compound; space group; system; theory; result
Ni₂PAsS₂; P2₁; (001)-oriented surface, 16.9 Å film; DFT (PBE); work function 4.9 eV
Be3Y2As4; P-6m2; -; WC; elastic constant C44 24.30 GPa
PtSeTe; P-3m1; (10-10)-oriented surface, 10.2 Å film; DFT (PBEsol); surface energy 0.7 J/m²
GeSi5; Cmc21; P substituting for Si (site 1 of 5), 1 in 30; DFT (r2SCAN); "lattice constant a 3.895 Å; lattice constant b 10.69 Å; lattice constant c 12.65 Å; mean distance from the doped site to its 4 nearest neighbours 2.358 Å; change in volume per atom -0.369 %"
Bi₂Sb₂Se₅S; -; 2D sheet; DFT (LDA); calculated band gap 0.5 eV
Ga₅PAs₂Sb₂; Imm2; (100)-oriented surface, 6.3 Å film; DFT (r2SCAN); electron affinity 4.6 eV
W4SSe7; Cm; -; SevenNet-l3i5+D3(BJ) (machine-learned potential); volume 19 Å³ per atom
NiRuTa₄; I422; (100)-oriented surface, 9.4 Å film; DFT (PBE); density of states within about 0.2 eV of the Fermi level 1.153 states/eV per atom